HSE06 (partly with r2SCAN force constants) + T-matrix and Boltzmann transport predicts that a Fe substitutional on Ga in zinc indium gallium oxide (ZnInGaO₄) in R3m, No. 160 (direction-averaged, ordered cell, neutral charge state with 5 unpaired electrons, n_def = 1×10^20 cm^-3) (remark: the same calculation in r2SCAN missed its lab check; leaves out scattering by the defect's spin or reorientation; the real, disordered material conducts heat much less well; probably a little high, from the phonon mesh) has a relative lowering of the 300 K lattice thermal conductivity of 0.65 % and a 300 K thermal resistivity rise due to defects of 0.26 m K/kW. r2SCAN+rVV10 predicts that a Cl atom (bonded to Si; accepting an H bond from O; one of 2 alike) of intact adsorbed SiCl2 on a-SiO₂ (4.1 OH/nm²) (adsorbed at an areal density of 0.69/nm²) (remark: one small patch, and a learned potential made the glass; the surface is metastable, as it has a lower form; at best metastable, as a reacted form is lower) has a bonded Cl–Si distance of 2.16 Å, an acceptor···H separation in the H bond accepted from O–H of 2.29 Å and a z − z(top heavy atom of the adsorbate-free surface) of 2.4 Å.